First-principles data

Compound  Space group  System  Theory  Typical Rh–Rh NN distance [Å]  Typical separation of Rh from its nearest Ti neighbour [Å]  Typical separation of Rh from its nearest Si neighbour [Å]  Typical Ti–Ti NN distance [Å]  Typical separation of Ti from its nearest Si neighbour [Å]  Typical Si–Si NN distance [Å]
titanium disilicide  Fddd  Rh randomly substituted for Ti, c = 2.9/100 per lattice site, or 9% relative to Ti sites only  GGA-PBEsol  4.38  3.16  2.50  3.15  2.53  2.50